compound & space group & case & measured & functional & remark & result \\
\hline
intermetallic CaAuBi & P6_3mc, no. 186 & - & - & r2SCAN+rVV10 & - & E_f -0.76 eV atom⁻¹ \\
InGeTe3 & R-3, no. 148 & - & - & HSE & - & computed direct gap E_g^dir 1.10 eV; computed band gap with SOC 0.78 eV \\
AlSb2Te2Br4 & P-1, no. 2 & - & - & r2SCAN+rVV10 & - & mean atomic volume 33.5 Å³/atom \\
NbV2C2 (niobium vanadium carbide) & R-3m, no. 166 & - & - & r²SCAN & - & magnetization M 0.00 μ_B/atom \\
Li2CN2 & I4/mmm, no. 139 & - & density 1.51 g/cm³ (tetragonal) & r²SCAN & - & theoretical density 1.54 g/cm3; cohesive energy of the solid 4.83 eV atom⁻¹ \\
Mn3Fe2Ge3 (manganese iron germanide) & P6_3/mcm, no. 193 & - & - & r²SCAN & - & E_f -0.14 eV atom⁻¹ \\
K3NaSn3Se8 & P4/nbm & - & - & r2SCAN+rVV10 & - & mean atomic volume 30.0 Å³/atom \\
Co7Ge8TaTe8 & P1, no. 1 & - & - & r²SCAN & - & magnetization M 0.00 μ_B/atom \\
Ti3SbH & Pm-3m, no. 221 & spin-unpolarized & - & r²SCAN & - & mean atomic volume 14.2 Å³/atom \\
ScHf3Si4 (scandium hafnium silicide) & Pm, no. 6 & - & - & r²SCAN & - & E_f -0.85 eV atom⁻¹ \\
Ruddlesden-Popper Eu2TiO4 & - & - & - & r²SCAN & - & shear modulus G 80 GPa; modulus of elasticity in tension 203 GPa \\
Fe2Co3Ge (iron cobalt germanide) & P-3m1, no. 164 & (10-14) slab & - & r²SCAN & - & oxygen adsorption energy calculated with the r²SCAN functional -0.869 eV \\
Zn4BeS5 & I-4 & anion: S & - & r²SCAN & - & ΔE_rxn for hydrolytic decomposition yielding H2S -1.35 eV per H₂O \\
8H-SiC & P6_3mc, no. 186 & Cu in an interstitial position & - & the study of a defect (r2SCAN, against HSE06's band edges) & - & ΔH_f of the defect at E_F = E_VBM + E_g/2 in its most favorable growth limit 4.49 eV; interstitial E_f at E_F = E_g/2 (elemental chemical potential) 4.49 eV \\
ZnGa2SnP4 (zinc gallium tin phosphide) & I-42m, no. 121 & - & - & r²SCAN & without LO-TO splitting & highest phonon wavenumber at q = 0 (without LO–TO splitting) 374 cm^-1 \\
Y8N7 & Fm-3m & neutral N vacancy, N-rich & - & r²SCAN & - & defect formation energy 4.13 eV \\